{"formula": "BeCdHgS3", "sg": "P3m1", "case": "(11-20) slab, 5.8-Å-thick slab", "xc": "DFT (LDA)", "remark": "doubtful: it includes the strain energy of another functional's geometry", "surface energy [J/m²]": 0.4}
{"formula": "FeC6N6H8O2", "sg": "C2/m", "case": "S substituting for N (next to 2 C), 1 in 12", "xc": "r2SCAN+rVV10", "net spin moment of the cell [μB]": 9, "largest spin moment on one atom [μB]": 3.746}
{"formula": "2H-VSe2", "sg": "P6_3/mmc", "case": "freestanding sheet, thickness of 2 layers", "xc": "r2SCAN+D3(BJ)-ATM", "largest spin moment on one atom [μB]": 1.110, "orbital moment of the most magnetic element [μB]": -0.010}
{"formula": "RbAlS2", "sg": "Ama2", "case": "(110) surface, 13.1 Å film", "xc": "HSE12+SOC", "ionization potential [eV]": 6.2}